First-principles data

An In atom (bonded to 5 O; to 6 O without the defect; 2.73 Å from the defect) at an O vacancy holding one H (charge +1; as H on metal; the missing O was bonded to 2 In and 2 Zn; nearest metals Zn at 1.7 Å, Zn at 1.8 Å, In at 2.5 Å, In at 2.7 Å and Zn at 3.6 Å) in amorphous phase of In-Ga-Zn-O with 3:1:1 cation stoichiometry was studied in HSE06 on r²SCAN geometries (remark: such values missed their lab check, which had only other elements; a learned potential made the glass), where its quadrupole coupling C_Q of ¹¹⁵In equals 184 MHz.
Within HSE06 on r²SCAN geometries, an In atom (bonded to 6 O at 2.15 to 2.39 Å) in amorphous In-Zn oxide (In:Zn = 5:1) (defect-free, quenched sample 3) (remark: such values missed their lab check, which had only other elements; a learned potential made the glass) is found to have a quadrupole coupling C_Q of ¹¹⁵In of 151 MHz.
An In atom (bonded to 6 O; 2.68 Å from the defect) at interstitial H (charge -1; as a hydroxyl; nearest metals In at 2.5 Å, In at 2.7 Å, In at 2.8 Å, In at 2.9 Å and In at 2.9 Å) in amorphous-phase In2O3 was studied in LAK on r²SCAN geometries (remark: such values missed their lab check, which had only other elements; a learned potential made the glass; it may ionize in a larger cell; metals trap two of the electrons, and in HSE06 such forms are almost never as stable as charge +1; includes a lasting rearrangement of the glass), where its quadrupole coupling C_Q of ¹¹⁵In equals 346 MHz.
An In atom (bonded to 5 O; to 6 O without the defect; 3.23 Å from the defect) at interstitial H (charge -1; as H on metal; nearest metals In at 1.8 Å, In at 1.9 Å, Zn at 2.9 Å, In at 3.0 Å and In at 3.2 Å) in amorphous In-Zn-O with In:Zn = 2:1 was studied in HSE06 on r²SCAN geometries (remark: such values missed their lab check, which had only other elements; a learned potential made the glass; usually not the lowest form at this charge), where its quadrupole coupling C_Q of ¹¹⁵In equals -273 MHz.